r²SCAN gives substitutional Nb on the Pd site in amorphous Pd<sub>80</sub>Si<sub>20</sub> (arithmetic mean over sites) (remark: not checked against measurements; a learned potential made the glass; other atoms move most in some hops; some hops end in hardly any well; sites were chosen for an easy hop of the host's atom) a barrier to hop into a neighbouring Pd vacancy of 0.36 eV.
PBEsol (partly with r2SCAN force constants) + T-matrix and Boltzmann transport gives the Ru<sub>i</sub> defect in diamond cubic Si (Fd-3m) (charge q = 0, 2S = 2, n<sub>def</sub> = 1×10²⁰ cm⁻³) (remark: the same calculation in r2SCAN missed its lab check; leaves out scattering by the defect's spin or reorientation; from a small supercell, whose images affect the defect strongly) a lattice thermal conductivity at 200 K of 79.6 W/(m K), a lattice thermal conductivity at 400 K of 44.5 W/(m K) and a lattice thermal conductivity at 600 K of 31.7 W/(m K).
HSE gives the (Hf<sub>Al</sub>–Zn<sub>Al</sub>) defect complex in 2H-AlN (charge -1, spin 1/2, about Cs symmetry, nucleus: N with 4 Al at 1.87 to 1.90 Å, 3.55 Å from the atom with the most spin) a principal ¹⁴N hyperfine value (smallest in size) of 22.9 MHz, a principal ¹⁴N hyperfine value (middle in size) of 23.0 MHz, a principal ¹⁴N hyperfine value (largest in size) of 27.5 MHz and a core-polarization part of the isotropic ¹⁴N hyperfine coupling of -0.95 MHz.
transition-state theory with Eckart tunneling on PW6B95-D3(BJ)//ωB97X-D3(BJ) (ωB97X-V for some structures) predicts that the gas-phase silylation MoOF4 + SiH2Cl2 → MoO(SiHCl2)F3 + HF (remark: not checked against measurements) has a log10 of the rate constant in cm³ molecule⁻¹ s⁻¹ (100 °C, high-pressure limit) of -40.6, a log10 of the rate constant in cm³ molecule⁻¹ s⁻¹ (200 °C, high-pressure limit) of -35.1, a log10 of the rate constant in cm³ molecule⁻¹ s⁻¹ (300 °C, high-pressure limit) of -31.4 and a log10 of the rate constant in cm³ molecule⁻¹ s⁻¹ (400 °C, high-pressure limit) of -28.8.
PBE0-D3(BJ)/SMD//B3LYP-D4 predicts that aqueous-phase Si–N bond breaking by H<sub>3</sub>PO<sub>4</sub> in silicon nitride modeled by the SiF<sub>3</sub>-NHSiH<sub>3</sub> cluster (1 M etchant, 2 more waters treated explicitly, associative channel) (remark: this method missed its lab check; in ωB97M-V/SMD it lies below a neighboring minimum, so is no barrier from that side) has a Gibbs energy of the first transition state relative to the separated reactants (Si-O forms, 25 °C) of 29.7 kJ/mol.
r²SCAN gives an O atom (bonded to 1 Ga and 3 Zn; 3.02 Å from the defect) at interstitial H (charge -1; as a hydroxyl; nearest metals Zn at 2.4 Å, Zn at 2.4 Å, Zn at 2.5 Å, Ga at 2.6 Å and Zn at 2.8 Å) in amorphous ternary oxide containing gallium and zinc in a mole ratio of 1 to 5 (remark: such values missed their lab check; a learned potential made the glass; metals trap two of the electrons, and in HSE06 such forms are almost never as stable as charge +1) a quadrupole coupling C_Q of ¹⁷O of 4.84 MHz and a field-gradient asymmetry η of 0.44.
rev-vdW-DF2 gives hydrogen loss from adsorbed CH<sub>3</sub>OH (CH<sub>3</sub>OH* → CH<sub>3</sub>O* + H*) on the Ir(111) slab carrying 1.9 preadsorbed C5H4Me groups per nm² (surface cell area 1.61 nm²) (remark: this method missed its lab check on clean surfaces' barriers; it binds differently on the clean surface; the clean surface's cell may differ in width) an energy of the transition state less that on the clean surface, both relative to the gas of 0.08 eV.
rev-vdW-DF2 gives cyclo[CH<sub>2</sub>CH<sub>2</sub>CH<sub>2</sub>CH<sub>2</sub>CH<sub>2</sub>CH<sub>2</sub>CH<sub>2</sub>CH<sub>2</sub>]/θ-CuAl<sub>2</sub>(101), Al/Cu termination (remark: this method missed its lab check) an adsorption energy (negative if bound) of -0.51 eV and a formation energy (against CH4(g) and H2(g)) of 4.96 eV.
HSE predicts that Zn on Al's site next to interstitial H in alpha-Al2O3 (R-3c) (charge -1, spin 1/2, about C3 symmetry, nucleus: Al with 6 O at 1.88 to 1.97 Å and 1 H at 1.95 Å, 1.95 Å from the atom with the most spin) (remark: this charge is never the stable one; the isotropic part lacks core polarization) has a principal ²⁷Al hyperfine value (smallest in size) of -20.8 MHz, a principal ²⁷Al hyperfine value (middle in size) of -28.3 MHz and a principal ²⁷Al hyperfine value (largest in size) of -28.3 MHz.
HSE06 on r2SCAN geometries predicts that an O atom (bonded to 4 In; 2.77 Å from the defect) at interstitial H (charge +1; as a hydroxyl; nearest metals In at 2.5 Å, In at 2.6 Å, In at 2.6 Å, In at 2.7 Å and In at 3.2 Å) in amorphous In-Ga-Zn oxide (In:Ga:Zn = 10:1:1) (remark: such values missed their lab check; a learned potential made the glass) has a quadrupole coupling C_Q of ¹⁷O of 3.73 MHz.
ωB97M-V/C-PCM//B3LYP-D4 gives W–N bond cleavage in WO<sub>2</sub>(OH)-NHWO<sub>2</sub>OH (a cluster model of an oxidized tungsten nitride surface) by HF in aqueous solution (3 additional explicit water molecules, 1 M etchant, pathway in which the metal first binds the incoming group) (remark: this method missed its lab check; the change with temperature is unreliable; the metal has fewer neighbors than in many solids, so may react far more easily than its film; the metal may hold too few waters; ωB97M-V's barriers on metals are below measured ones; forms with a further bridge, which can be much lower, were left out) a log10 of the Eyring rate per bond in s⁻¹ (80 °C, 1 mol/L of etchant) of 12.9.
GGA-PBEsol gives the band of the Ti-O stretch of O bonded to Hf and Ti (one mode per cell) at the reacting site after the step Hf-O-H* + Ti(OMe)4 → Hf-O-Ti(OMe)3* + MeOH (earlier: HfCl4 binds at O-H and loses Cl as HCl, then H2O replaces the grafted group's Cl with OH, releasing HCl (three times)) on α-cristobalite SiO2(101) with 4.9 single silanols per nm² (1.6 nm² cell) (remark: not checked against measurements; the product may have lower forms; less sure, as it couples to atoms that were held) an infrared intensity (per cell, field normal to the surface) of 250 km/mol.